First-principles data

Formula  Symmetry  System  Functional  Result
SnBiSbTe₄  -  2D slab, +2% in-plane biaxial strain  HSE06@PBE  computed lowest direct bandgap 1.009 eV
La₂ScAlSe₆  P4/mmm  -  DFT-PBEsol  directional harmonic mean hole mass ⟨1/mh*⟩⁻¹ 0.383 mₑ
Ga3AlAs4  P-4m2  +2% biaxial strain in the (001) plane, other dimensions held  PET-OMat-S (machine-learned potential)  lowest zone-center optical phonon frequency (negative if imaginary) 66.17 cm⁻¹
Rb₂TeCl₃Br₃  R3m  under uniaxial strain of +4.5% in the [11-20] direction  DFT-PBE  computed band-gap energy 2.1 eV